Computed values

DD-RSH-CAM with spin-orbit coupling run on Na(NH3)I (space group Cc) finished: theoretical DD-RSH-CAM minimum direct gap minus fundamental gap = 0.00 eV
DD-RSH-CAM with spin-orbit coupling run on Rb3BaSbTe (space group P-6m2) finished: theoretical DD-RSH-CAM minimum direct gap minus fundamental gap = 0.00 eV
DD-RSH-CAM with spin-orbit coupling run on sodium silver telluride NaAgTe (space group Pnma) finished: theoretical DD-RSH-CAM minimum direct gap minus fundamental gap = 0.00 eV
DD-RSH-CAM with spin-orbit coupling run on Sr3SnS4 (space group R3m) finished: theoretical DD-RSH-CAM minimum direct gap minus fundamental gap = 0.02 eV
DD-RSH-CAM with spin-orbit coupling run on cesium zinc antimonide CsZnSb (space group P63/mmc) finished: theoretical DD-RSH-CAM minimum direct gap minus fundamental gap = 0.17 eV
DD-RSH-CAM with spin-orbit coupling run on ordered K0.5Na0.5TlCl3 (space group R3) finished: theoretical DD-RSH-CAM minimum direct gap minus fundamental gap = 0.60 eV
DD-RSH-CAM with spin-orbit coupling run on β-BaP2O6 finished: theoretical DD-RSH-CAM minimum direct gap minus fundamental gap = 0.00 eV
DD-RSH-CAM with spin-orbit coupling run on rubidium silver telluride RbAgTe (space group Pnma) finished: theoretical DD-RSH-CAM minimum direct gap minus fundamental gap = 0.00 eV
DD-RSH-CAM with spin-orbit coupling run on NaCaIBr2 (space group C2/m) finished: theoretical DD-RSH-CAM minimum direct gap minus fundamental gap = 0.00 eV
DD-RSH-CAM with spin-orbit coupling run on HgZn(SeCN)4 (space group I-4) finished: theoretical DD-RSH-CAM minimum direct gap minus fundamental gap = 0.37 eV
DD-RSH-CAM with spin-orbit coupling run on pseudocubic CdIn2Se4 finished: theoretical DD-RSH-CAM minimum direct gap minus fundamental gap = 0.00 eV
DD-RSH-CAM with spin-orbit coupling run on strontium cadmium arsenide SrCd2As2 (space group P-3m1) finished: theoretical DD-RSH-CAM minimum direct gap minus fundamental gap = 0.00 eV